Computed values

[HSE06] Li3PrS3 in R-3 (remark: 4f levels left out): calculated band gap = 3.69 eV
[r2SCAN] pyrite-type PdN2(100) in Pa-3: surface energy = 0.46 J/m2
[HSE06, on the structure from r2SCAN+U] CaVO2 in R-3m: electronic permittivity = 4.45
[r2SCAN+U+rVV10] NiSO4 in Cmcm: formation energy = -1.51 eV/atom [observed: formation enthalpy -873 kJ/mol (orthorhombic, 298 K)]
[HSE06] SrBiSe2F in P4/nmm: calculated least direct gap = 1.00 eV
[r2SCAN+U] PaVO5 in Pma2: magnetic moment = 0.00 μB/atom
[r2SCAN+U] Nb4VO12 in P1: free path beyond which half of the heat is carried at 300 K by the Boltzmann equation in r2SCAN+U = 31.8 nm, share of the heat-carrying phonons' scattering that is by four-phonon collisions at 300 K by the Boltzmann equation in r2SCAN+U = 6.6 %
[r2SCAN+U] Co3O2(BO3) in Pbam, gap: own, wavelength: 432, thickness: 500: calculated height of the onset of absorption above the band gap = 0.34 eV, calculated Kane energy of the transition across the least direct gap = 0.01 eV, refractive index at 432 nm = 2.60, birefringence at 432 nm = 0.138
[r2SCAN] Li4Cu2Ag3 in P-1: density = 6.07 g/cm³, energy above competing phases = 61 meV/atom, cohesive energy = 2.59 eV/atom, states at Fermi level = 0.31 per eV per atom
[r2SCAN+rVV10] PbSi3 in P-4m2: volume = 24.1 Å³/atom
[r2SCAN] Li3BiO4 in Pnma: volume = 12.3 Å³/atom
[phonons at Γ and the response to a field (r2SCAN)] Cu3Mg2SbO6 in R-3c: static permittivity, as AMSET was given it = 7.8, polar phonon's effective energy = 74 meV
[r2SCAN+rVV10] SrZr(BO3)2 in R-3, (10-17) surface (remark: perhaps lowered by a distortion): surface energy = 0.93 J/m2
[r2SCAN+rVV10] chalcopyrite ZnGeAs2 in I-42d: density = 5.37 g/cm³, energy above competing phases = -65 meV/atom, cohesive energy = 3.18 eV/atom [observed: density 5.32 g/cm³ (chalcopyrite)]
[r2SCAN] Cd3Al2Ge3O12 in Ia-3d: static dielectric constant = 10.9
[r2SCAN+U] MgMn3Cr8O16 in P-4m2: volume = 10.7 Å³/atom
[r2SCAN] BeZnSn2As4 in I-4: density = 5.35 g/cm³, energy above competing phases = 5 meV/atom, cohesive energy = 3.16 eV/atom
[G0W0 from r2SCAN] Ir2TiAl in I4/mmm: lifetime of electrons at 2 eV by G0W0 = 6.9 fs, inelastic mean free path of electrons at 2 eV by G0W0 = 1.9 nm, inelastic mean free path of electrons at 5 eV by G0W0 = 1.2 nm, lifetime of holes at 2 eV by G0W0 = 12.6 fs, inelastic mean free path of holes at 2 eV by G0W0 = 5.7 nm
[r2SCAN] LaTcN3 in C2/c: density = 5.74 g/cm³, energy above competing phases = 65 meV/atom, cohesive energy = 5.69 eV/atom, states at Fermi level = 0.24 per eV per atom
[r2SCAN] Mn3Fe2Si3 in P63/mcm: shear modulus = 90 GPa, Young's modulus = 228 GPa
[r2SCAN+rVV10] ZnGaAsTe(01-18) in R3m: surface energy = 0.59 J/m2
[HSE06] ilmenite-type MgSnO3 in R-3: volume = 11.2 Å³/atom
[r2SCAN] Nb2Fe3Al in P63/mmc, (11-20) surface: work function = 4.18 eV
[PBEsol] Mg2SeS in P-4m2, temperature: 300: lattice thermal conductivity along c at 300 K by the Boltzmann equation in PBEsol = 12.68 W/(m K)